Q: What does ωB97M-V//ωB97X-D3(BJ) give for gaseous NiH(acac)⁻ (anion of: (acetylacetonato)hydridonickel)?
A: The multiplicity of the most stable spin state is 2.

Task: estimate the ωB97M-V//ωB97X-D3(BJ) result for gaseous Co(CO) (name: carbonylcobalt) (remark: spin-contaminated).
Answer: multiplicity of the most stable spin state 2

Task: estimate the ωB97M-V//ωB97X-D3(BJ) result for gaseous HSO2⁺ (rearranged, cation of: hydridodioxosulfur).
Answer: multiplicity of the most stable spin state 1

Task: estimate the ωB97M-V//ωB97X-D3(BJ) result for gaseous VI4⁻ (anion of: vanadium tetraiodide).
Answer: multiplicity of the most stable spin state 3

Q: What does ωB97M-V//ωB97X-D3(BJ) give for gaseous AlFI⁻ (anion of: fluoroiodoaluminium)?
A: The multiplicity of the most stable spin state is 1.

Task: estimate the ωB97M-V//ωB97X-D3(BJ) result for gaseous IrHF (name: fluorohydridoiridium) (remark: a ground state's spin is unsure).
Answer: multiplicity of the most stable spin state 2

Q: What does ωB97M-V//ωB97X-D3(BJ) give for gaseous SiClI2⁺ (cation of: chlorodiiodosilyl radical)?
A: The multiplicity of the most stable spin state is 1.

Task: estimate the ωB97M-V//ωB97X-D3(BJ) result for gaseous Al(tBu) (name: (tert-butyl)aluminium).
Answer: multiplicity of the most stable spin state 1